Calculated properties

bulk crystalline LaF<sub>3</sub> [P-3c1], etch reaction LaF3(s) + 2 PMe3(g) → LaF3(PMe3)2(g); r2SCAN+rVV10; overall reaction energy per atom removed 2.95 eV
the gas-phase silylation SiHCl3 + SiH2Cl2 → SiHCl2SiHCl2 + HCl; ωB97M-V//ωB97X-D3(BJ) (remark: not checked against measurements); reaction enthalpy at 298 K 104.3 kJ/mol; Gibbs energy of reaction at 100 °C and 1 bar 109.7 kJ/mol; Gibbs energy of reaction at 200 °C and 1 bar 111.8 kJ/mol; Gibbs energy of reaction at 300 °C and 1 bar 114.0 kJ/mol; Gibbs energy of reaction at 400 °C and 1 bar 116.1 kJ/mol
CH<sub>3</sub>CH(CH<sub>3</sub>)OH* dissociation to CH<sub>3</sub>CH(CH<sub>3</sub>)O* + H* at the (111) surface of rhodium; rev-vdW-DF2 (remark: this method missed its lab check); activation barrier from the adsorbed reactant 0.79 eV; energy of the transition state relative to the gas-phase reactant -0.03 eV
the gas-phase reaction Hf(OMe)4(OH2) → Hf(OMe)4 + H2O; r2SCAN-D4//PBE0-D3(BJ) (remark: not checked against measurements); bond dissociation enthalpy at 298 K 46.5 kJ/mol
Mo(110) (clean surface), C atom (bonded to H and 2 C, and to Mo of the surface; C-C 1.43 to 1.45 Å, C-surface Mo 2.58 Å; one of 2 alike) of intact adsorbed benzotriazole, adsorbed at a surface density of 0.89 × 10¹⁴ per cm²; r2SCAN+rVV10; bond length C-H 1.08 Å; height above the adsorbate-free surface's top heavy atom 2.4 Å
gas-phase dissociative electron attachment e⁻ + Se(NMe2)(OH) → Se(OH) + NMe2⁻; r2SCAN-D4//ωB97X-D3(BJ) (remark: not checked against measurements); thermochemical threshold energy at 0 K 1.67 eV
gas-phase reaction [Al(OiPr)3]2 → 2 Al(OiPr)3; a collision-limit estimate on PBE0-D3(BJ) (remark: not checked against measurements); log10 of an upper bound on the high-pressure rate constant in s⁻¹ (200 °C) -11.1; log10 of an upper bound on the high-pressure rate constant in s⁻¹ (300 °C) -5.7; log10 of an upper bound on the high-pressure rate constant in s⁻¹ (400 °C) -1.8
otherwise clean GaAs(001)-c(4×4)α, reaction PH3(g) + CH3* → PH2* + CH4(g) (exchange with a surface group; the molecule's H atom bonds to the surface group's C atom, and the rest of the molecule stays on the surface) at a surface Ga atom, a neighbouring As bears H, the dimer is the middle one of its block, 1.28 nm² cell; transition-state theory on RPBE//r2SCAN+rVV10 (remark: not checked against measurements); log10 of the rate of crossing the barrier in s⁻¹ (from the gas at 1 Torr, per free site, 400 °C) -8.2; log10 of the rate of crossing the barrier in s⁻¹ (from the gas at 1 Torr, per free site, 550 °C) -6.2; log10 of the rate of crossing the barrier in s⁻¹ (from the gas at 1 Torr, per free site, 700 °C) -4.9
Ti_3 on fully CH<sub>3</sub>-terminated Si(111) (one CH<sub>3</sub> on each top Si atom), no reaction with the surface; GGA-PBEsol (remark: the same calculation in r2SCAN+rVV10 missed its lab check; rests on an intact structure that is metastable against reacting with the surface); energy of the heaped or upright form less the flat-lying form -0.10 eV
HCHO/Mo<sub>3</sub>Si(110) (Si-terminated); RPBE//rev-vdW-DF2 (remark: the same calculation in rev-vdW-DF2 missed its lab check); adsorption energy (negative if bound) -0.66 eV; formation energy (against CH4(g), H2O(g) and H2(g)) 1.71 eV
gas-phase reaction Si(tBu)F3 → SiF3 + tBu; a collision-limit estimate on PBE0-D3(BJ) (remark: not checked against measurements); log10 of an upper bound on the high-pressure rate constant in s⁻¹ (200 °C) -19.3; log10 of an upper bound on the high-pressure rate constant in s⁻¹ (300 °C) -12.4; log10 of an upper bound on the high-pressure rate constant in s⁻¹ (400 °C) -7.6
a free-standing (101) film of 3 cation layers cut from tetragonal (P42/nmc) HfO2, indexed on a 3.6 × 3.6 × 5.2 Å cell, bare; LDA on r2SCAN+rVV10 geometries (remark: not checked against measurements); surface energy (mean of both faces) 1.47 J/m2; energy relative to the bulk monoclinic (P21/c) phase 797.5 meV per cation; energy of the crystal that it was cut from relative to the bulk monoclinic (P21/c) phase 114.6 meV per cation; magnitude of the difference between its faces' vacuum levels 0.00 eV
[Co(SO<sub>4</sub>)(H<sub>2</sub>O)<sub>5</sub>](aq), octahedral, quartet, ligand bound by 1 sulfuryl O; ligand, in any protonation state: sulfate; ωB97M-V/SMD//B3LYP-D4 with 12 explicit outer waters; total intrinsic atomic orbital charge on the outer waters 0.03 e
a shorted capacitor of wurtzite AlN (0001) between N-ended MoN(0001) electrodes, 8 cation planes thick, NiAs-type MoN strained to fit the film, abrupt single-domain model, planes counted from the interface that the polarization points away from; r2SCAN+rVV10 (remark: not checked against measurements; an electrode reconstructed); mean cation Bader charge in cation plane 1 2.40 e; mean cation Bader charge in cation plane 2 2.40 e; mean cation Bader charge in cation plane 3 2.40 e; mean cation Bader charge in cation plane 4 2.40 e; mean cation Bader charge in cation plane 5 2.40 e; mean cation Bader charge in cation plane 6 2.40 e
the gas-phase protolysis BCl3 + HN(CH3)2 → BCl2N(CH3)2 + HCl; PBE0-D3(BJ)//ωB97X-D3(BJ) (remark: the same calculation in ωB97M-V missed its lab check on activation energies); activation enthalpy at 298 K (from separated reactants, singlet path) -15.6 kJ/mol
an isolated pair of neutral Sb and Pt atoms, lowest electronic state found, head-on collision, by centre-of-mass energy; scalar-relativistic MP2 (remark: not checked against measurements); distance of closest approach (at 300 eV) 1.016 Å